First-principles data

When La2AlNiO6 (space group C2/m) is calculated with r2SCAN (remark: doubtful: the cell and its end members may not have kept one structure), the mixing enthalpy with respect to Imma LaNiO3 and Imma LaAlO3 is 24.33 meV per atom.